DFT results

We ran r2SCAN on ordered Ti3Sn2W1.5Mo0.5O16 in #1 and found that its mass per unit volume is 6.06 g/cc, its energy relative to competing phases is 48 meV per atom and its cohesive energy E_c is 6.04 eV per atom.
We ran r2SCAN on Pt3Ga2GeSi3 in #44 and found that its mass per unit volume is 9.74 g/cc, its energy relative to competing phases is 48 meV per atom, its cohesive energy E_c is 5.00 eV per atom and its D(E_F) is 0.22 per eV per atom.
We ran r2SCAN on Hf2TiC3 in P-3m1 and found that its mass per unit volume is 10.40 g/cc, its energy relative to competing phases is 41 meV per atom, its cohesive energy E_c is 7.72 eV per atom and its D(E_F) is 0.12 per eV per atom.
We ran r2SCAN+U on Ti5W4O12(PO4)7 in P1 and found that its mass per unit volume is 3.95 g/cc and its energy relative to competing phases is 37 meV per atom.
When Ti3N2Cl2 in R-3m is calculated with r2SCAN, the mass per unit volume is 4.13 g/cc, the energy relative to competing phases is 78 meV per atom, the cohesive energy E_c is 5.57 eV per atom and the D(E_F) is 0.36 per eV per atom.
When MnSi in Pm-3m (no spin) is calculated with r2SCAN, the mass per unit volume is 6.52 g/cc, the cohesive energy E_c is 4.06 eV per atom and the D(E_F) is 0.898 per eV per atom. Measurements on MnSi (cubic, P213) find a density of 5.98 g/cm³.
When Na3Er4CuPd24O32 in #44 is calculated with r2SCAN, the mass per unit volume is 8.46 g/cc and the energy relative to competing phases is 23 meV per atom.
We ran r2SCAN on Li2As7Te12 in Cm and found that its mass per unit volume is 5.78 g/cc, its energy relative to competing phases is 51 meV per atom, its cohesive energy E_c is 2.52 eV per atom and its D(E_F) is 0.24 per eV per atom.
We ran r2SCAN+rVV10 on Pb18Ti5TeO36 in Cm and found that its mass per unit volume is 8.35 g/cc and its cohesive energy E_c is 4.73 eV per atom.
We ran r2SCAN on MgHfZr2N4 in #139 and found that its mass per unit volume is 7.93 g/cc, its energy relative to competing phases is 15 meV per atom, its cohesive energy E_c is 6.63 eV per atom and its D(E_F) is 0.21 per eV per atom.
We ran r2SCAN+rVV10 on Nb4Tl2C3 in P-3m1 and found that its mass per unit volume is 10.11 g/cc, its energy relative to competing phases is 84 meV per atom, its cohesive energy E_c is 6.56 eV per atom and its D(E_F) is 0.39 per eV per atom.
We ran r2SCAN on Y8ON7 in Fm-3m and found that its mass per unit volume is 5.90 g/cc, its energy relative to competing phases is -2 meV per atom, its cohesive energy E_c is 6.48 eV per atom and its D(E_F) is 0.11 per eV per atom.
We ran r2SCAN+rVV10 on Y3InSe5 in #10 and found that its mass per unit volume is 5.05 g/cc, its energy relative to competing phases is 59 meV per atom and its cohesive energy E_c is 5.08 eV per atom.
When MgIn2N2 in #166 is calculated with r2SCAN, the mass per unit volume is 6.43 g/cc, the energy relative to competing phases is 12 meV per atom and the cohesive energy E_c is 3.57 eV per atom.
We ran r2SCAN on Nb3Ag in #129 and found that its mass per unit volume is 8.99 g/cc, its cohesive energy E_c is 5.46 eV per atom and its D(E_F) is 0.769 per eV per atom.
We ran r2SCAN on inverse spinel cadmium orthostannate in #74 and found that its mass per unit volume is 6.90 g/cc, its energy relative to competing phases is 27 meV per atom and its cohesive energy E_c is 3.89 eV per atom.